Computed values

Compound; Space group; Case; Functional; Remark; Result
Sc₄GaC₂Sb(11-20); P-6m2; 5.0 Å thick film; r2SCAN+SOC; doubtful: it includes the strain energy of another functional's geometry; surface energy γ 1.54 J m-2
cotunnite HfO₂; -; Hf-site Re (ReHf), 1/8 substitution; r2SCAN+D3(BJ)-ATM; -; total spin moment m_s of the cell 3 μ_B